crystal; symmetry; system; functional; remark; result
the gas-phase dissociative ionization e⁻ + CHF2CF2CHF2 → CHF2CFCHF2 + F⁺ + 2 e⁻; -; parent molecule: 1,1,2,2,3,3-hexafluoropropane; PBE0-D3(BJ)//ωB97X-D3(BJ); -; minimum energy thermochemically required for the reaction at 0 K 22.26 eV
perovskite BaTiO3 with 5 Ti replaced by Zr in a supercell of 8 formula units; -; unstressed Pm structure, one quasi-random configuration, a ≤ b ≤ c in pseudocubic notation; DFT-PBEsol; "the same calculation in r2SCAN+rVV10 missed its lab check; functionals give different space groups; the cell is polar, so this may be a frozen ferroelectric's response"; "a-axis soft-mode frequency 103 cm⁻¹; soft-mode frequency (E ∥ b) 81 cm⁻¹; frequency of the soft mode polarized along c 78 cm⁻¹; fraction of the a-axis ionic permittivity due to the soft mode 0.62; relative weight of the soft mode in the phonon part of the permittivity (E ∥ b) 0.14; soft-mode fraction of the ionic dielectric tensor component ε_ion,cc 0.18"
adsorbed CO on a bare β-Si3N4 (0001) surface; -; molecular adsorbate, areal density 0.67 nm⁻²; r2SCAN+rVV10; "not checked against measurements; the surface is metastable, as it has a lower form"; E_ads (negative for stable adsorption) -2.00 eV
Si(100)-(2×1):Cl with one Cl on each dimer atom; -; "etch step (*Ge)(*Si)SiCl2 + HCl(g) → (*Si)SiCl3 + *GeH (HCl breaking the Si-Ge back bond; once the site has reacted with 1 Cl2; Ge in place of one of the site's Si neighbours), 1.18 nm² supercell"; transition-state theory on r2SCAN+rVV10; "this method missed its lab check on barriers; includes the strain of a crowded layer"; "lg(r/s⁻¹) per free surface site at 25 °C, starting from the gas at a pressure of 1 Torr -18.8; lg(r/s⁻¹) per free surface site at 250 °C, starting from the gas at a pressure of 1 Torr -9.6; lg(r/s⁻¹) per free surface site at 600 °C, starting from the gas at a pressure of 1 Torr -4.5; log10 of the first-order rate constant in s⁻¹ for reaction of the adsorbed reactant at 25 °C -11.5"
germanium; -; monovacancy complexed with a monovacancy, at the measured lattice, charge -1, spin 1/2, about Cs symmetry, nucleus: Ge with 4 Ge at 2.45 to 2.50 Å, 4.48 Å from the atom with the most spin, mean of 2 alike; PBEsol on HSE06 geometries; "this charge is never the stable one; another electronic state than HSE06's; may be spin-contaminated"; ∫(ρ↑ − ρ↓) dV over the atom's Voronoi cell 0.009 electrons
zinc-blende boron nitride; -; W interstitial; r2SCAN with HSE06 band edges; "a lower state may be missing; not converged with the cell's size; spin-orbit coupling matters here, and is left out; less sure for a partly filled d or f shell; an unsure finite-size correction; the host's gap may be too narrow"; "(3+/2+) thermodynamic transition level above the valence band edge 1.60 eV; (3+/2+) thermodynamic transition level below the conduction band edge 4.19 eV; (2+/+) thermodynamic transition level above the valence band edge 2.07 eV; (2+/+) thermodynamic transition level below the conduction band edge 3.72 eV"
the gas-phase dissociative ionization e⁻ + InCl2(OH2) → InCl(OH2)⁺ + Cl + 2 e⁻; -; -; PBE0-D3(BJ)//ωB97X-D3(BJ); not checked against measurements; minimum energy thermochemically required for the reaction at 0 K 10.66 eV
ordinary oxygen site in the vicinity of the interface of amorphous SiO2 on amorphous InGaZnO4; -; 4.2 Å into the amorphous InGaZnO4 from interface 1, total charge +1, reaction: O-H → H on another O, sought towards the channel's middle; HISS + transition-state theory with a kT/h prefactor; "one path at one site in one model; the reactants have a lower arrangement; not checked against measurements"; "base-10 logarithm of the zero-point-corrected forward rate in s⁻¹ at 125 °C 9.4; base-10 logarithm of the zero-point-corrected forward rate in s⁻¹ at 400 °C 11.1"
CrB-type tantalum monoboride; -; Fuchs–Sondheimer p = 0, no grain-boundary scattering, averaged over orientations; PBEsol + a Boltzmann size-effect model; "not checked against measurements; its bulk resistivity comes from a calculation that missed its lab check"; "thin-film resistivity at 295 K and 5 nm thickness 22.0 μΩ·cm; thin-film resistivity at 295 K and 10 nm thickness 15.7 μΩ·cm; thin-film resistivity at 295 K and 20 nm thickness 12.2 μΩ·cm; thin-film resistivity at 295 K and 50 nm thickness 9.93 μΩ·cm"
Cu2MgY2; P4/mbm, tetragonal; crystal structure from r2SCAN; r2SCAN + SOC; -; average carrier speed at the Fermi level 3.88 ×10⁵ m/s
the aqueous equilibrium [SiO2(OH)2]²⁻ + C2H4O3 ⇌ [SiO(C2H2O3)(OH)2]²⁻ + H2O; -; ligand, in any protonation state: glycolate; r2SCAN-D4/SMD//B3LYP-D4 with 12 explicit outer waters; not checked against measurements, and ωB97M-V/SMD's mean absolute error on binding constants is 1.8 log units; log K at 25 °C 4.7
bare Cu(111) versus methylated amorphous SiO2 (a model of SiOCH), with 2.8 Si-CH3 and 1.4 OH per nm²; -; "initial uptake of bis(ethylcyclopentadienyl)ruthenium after the inhibitor hexafluoroacetylacetone (enol) (100 Pa; a full layer wherever it stays), precursor at 10 Pa"; transition-state theory on r2SCAN+rVV10 (no better than guessing on published processes); "this method missed its lab check on sticking probabilities; first steps on ideal surfaces, not a film's selectivity; one patch of a glass that a learned potential made; the slab may have a lower form; this approach missed its lab check on selectivity; uptake on Cu(111) may be too high; uptake on SiOCH may be too high"; "log10 of the ratio of the uptake rate on Cu(111) to that on SiOCH at 250 °C 7.3; log10 of the ratio of the uptake rate on Cu(111) to that on SiOCH at 350 °C 5.4"
amorphous oxide with a metal composition of In:Ga:Zn = 1:3:2; -; "O atom (bonded to 1 Ga and 2 Zn; 1.61 Å from the defect) at interstitial H (charge -1; as a hydroxyl; nearest metals Ga at 2.4 Å, Zn at 2.5 Å, Zn at 2.5 Å, Zn at 2.7 Å and Ga at 2.7 Å)"; HSE06 on r2SCAN geometries; "such values missed their lab check; a learned potential made the glass; metals trap two of the electrons, and in HSE06 such forms are almost never as stable as charge +1; includes a lasting rearrangement of the glass"; ¹⁷O QCC (C_Q) 3.26 MHz
gaseous Hf(NEtMe)2; -; name: bis(ethylmethylamido)hafnium; B2GP-PLYP-D3(BJ)//ωB97X-D3(BJ); "not checked against measurements; more diffuse functions might bind the anion more"; "electron affinity E(optimized neutral) − E(optimized anion) -0.02 eV; anion VDE 0.12 eV"
hydroxyl-covered monoclinic HfO2(-111) with OH densities of 2.3 nm⁻² (terminal) and 2.3 nm⁻² (bridging); -; "surface Hf atom (bonded to 6 O, and to O of the adsorbate; 1.6 Å below the adsorbate-free surface's top heavy atom) beside the adsorbed product of the step (O)2HfCl2* + H2O → (O)2HfCl(OH)* + HCl (earlier: HfCl4 binds at O-H and loses Cl as HCl, then the grafted group loses Cl as HCl to another O-H), surface coverage 0.76 nm⁻²"; r2SCAN+rVV10; the product may have lower forms; "shortest Hf-O bond distance 2.04 Å; longest Hf–O bond 2.31 Å; Hf–O(ads) bond length 2.31 Å"
a Si dangling bond (backed by two Si and one O) near the interface of Al2O3 on Si(001); -; 0.6 Å into the Si from interface 2, the lower (001) face of Si against Al2O3; DFT-HSE06; "one site in one model; this method failed its lab check"; disproportionation energy U_eff for 2 D^q → D^(q+1) + D^(q−1), q = 0 0.20 eV
titanium–krypton neutral-atom pair in isolation; -; lowest-energy state found, ratio of the interatomic potential to the unscreened nuclear repulsion; scalar-relativistic r2SCAN; not checked against measurements; "Coulomb screening function at an internuclear distance of 0.6 Å 0.0411; Coulomb screening function at an internuclear distance of 0.7 Å 0.0298; Coulomb screening function at an internuclear distance of 0.8 Å 0.0218"
CH3CH2CH2C adsorbed on Pt(111); -; -; rev-vdW-DF2; this method missed its lab check; formation energy w.r.t. CH4(g) + H2(g) 1.89 eV
Ti-site co-substituted α-PbO2-type TiO2 (2 In + 1 W, 8-f.u. cell); -; energetically preferred among sampled configurations, mechanically free; DFT-PBEsol; "the same calculation in r2SCAN+rVV10 missed its lab check; these methods wrongly put other TiO2 phases below rutile; the α-PbO2-type cell's phonons weren't tested"; relative phase energy E − E(rutile) -73.7 meV per formula unit
gas-phase dissociation IrMe(CO)2 → Ir(CO)2 + CH3; -; -; PBE0-D3(BJ)//ωB97X-D3(BJ); not checked against measurements; bond strength (BDE, 0 K) 2.39 eV
bare, distorted (100) surface of cubic TaN; -; "surface Ta atom (bonded to 5 N, and to Cl of the adsorbate; 0.7 Å below the adsorbate-free surface's top heavy atom) beside intact adsorbed SiMe3Cl, surface coverage 0.65 nm⁻²"; PBEsol ΔSCF on r2SCAN+rVV10 geometries; "its lab check passed, but had no case like this; the thin slab distorts; the surface is metastable, as it has a lower form; the slab is probably too thin, so it may be 0.4 eV off; its calibration, in a metal, may not carry over; at best metastable, as a reacted form is lower"; Ta 4f7/2 binding energy (referenced to the Fermi level, calibrated to one measured line) 23.82 eV
reaction cyclo[CH(CH(CH3)2)CH2CH2CH(CH3)CH2CH2]* → cyclo[C(CH(CH3)2)CH2CH2CH(CH3)CH2CH2]* + H* on Ru(10-11); -; -; RPBE//rev-vdW-DF2; not checked against measurements; energy of reaction with all species adsorbed separately 0.40 eV
shorted capacitor of polar (Pca21) Hf0.5Zr0.5O2 (001) on Ti-ended TiN(111) and under W(110); -; 8 cation planes thick, ordered alloy, rock-salt TiN and bcc W strained to fit the film, abrupt single-domain model, polarization counted from cubic fluorite, polarized away from the top interface; PBEsol on r2SCAN+rVV10 geometries; "the same calculation in HSE06 missed its lab check; the film became distorted at an interface"; "electron barrier Φ_e at the interface with negative bound polarization charge 1.12 eV; electron barrier Φ_e at the interface with positive bound polarization charge 0.41 eV; hole SBH at the interface on the tail side of the polarization vector 2.88 eV; Schottky barrier for holes Φ_Bp (P toward the contact) 3.59 eV"
polar orthorhombic (Pca21) HfO2 with Sr on 6.25% of the cation sites and compensating vacancies on 3.12% of the O sites, with the dopants filling adjacent cation planes in turn, normal to the polar phase's c axis; -; stress-free, Hf30Sr2O62 cell; DFT-PBEsol; -; "mean strain-clamped static permittivity, electronic plus ionic 23.6; ε_11^S (static, a = long axis) 21.2; static dielectric constant along b at fixed strain 24.1; ε_c at fixed strain (static, polar axis) 25.4"
gas-phase dissociative electron attachment e⁻ + EtPO3H2 → PO(OH)2⁻ + C2H5; -; parent molecule: ethylphosphonic acid; CCSD(T)//ωB97X-D3(BJ); not checked against measurements; minimum energy thermochemically required for the reaction at 0 K 1.50 eV
the asymmetric 27.8° grain boundary (2 -8 7)/(-10 4 1) (Σ13) in fluorite CoSi2; -; -; DFT-PBEsol; "not checked against measurements; a lower structure may exist"; E_GB 1.29 J/m²
tungsten monocarbide; P-6m2, hexagonal; substitutional Si on the C site; PBEsol on r2SCAN geometries; not checked against measurements; Si impurity formation energy, referenced to bulk Si and diamond 3.45 eV
an O vacancy near the interface of Al2O3 on In-terminated InP(001); -; 0.1 Å into the amorphous Al2O3 from interface 1, the upper cation-terminated (001) face of InP against Al2O3, total charge +1, reaction: H in the O vacancy → the vacancy + H on a nearby anion; HSE06 + transition-state theory with a kT/h prefactor; "one path at one site in one model; not checked against measurements"; "base-10 logarithm of the zero-point-corrected forward rate in s⁻¹ at 125 °C -2.9; base-10 logarithm of the zero-point-corrected forward rate in s⁻¹ at 400 °C 3.8"
amorphous InGaZnO4 of low density (4.75 g/cm³); -; "O atom (bonded to 2 In and 2 Zn; 3.17 Å from the defect) at an O vacancy (charge +2; the missing O was bonded to 2 In, 1 Ga and 1 Zn; nearest metals Ga at 2.1 Å, In at 2.2 Å, In at 2.7 Å, Zn at 2.9 Å and Ga at 3.1 Å)"; DFT-r2SCAN; "such values missed their lab check; a learned potential made the glass; includes a lasting rearrangement of the glass"; "¹⁷O QCC (C_Q) -2.10 MHz; asymmetry parameter η of the electric field gradient tensor 0.49"
C2H2* → 2 CH* on CO-precovered Rh(111) (6.0 CO/nm²); -; supercell area of 1.01 nm²; optB88-vdW//rev-vdW-DF2; "the same calculation in rev-vdW-DF2 missed its lab check on clean surfaces' barriers; any barrier to entering the layer is left out"; saddle-point energy with respect to the gaseous reactant -1.95 eV
splitting of Co(CH2CCH2)(CO)2* into co-products Co(CO)2* and CH2CCH2* on the (0001) face of cobalt; -; -; optB88-vdW//rev-vdW-DF2; "this method puts whole depositions too far uphill; the program warned about an electronic state"; energy of reaction with all species adsorbed separately 0.15 eV
antipolar o-Hf0.5Zr0.5O2 (Pbca) with 3.12% Pb cation substitution compensated by 1.56% vacancies on the O sublattice; -; 0 GPa, Zr16Hf15PbO63 quasirandom supercell, single configuration; DFT (LDA); not checked against measurements; energy referenced to the polar Pca21 structure -12.1 meV per formula unit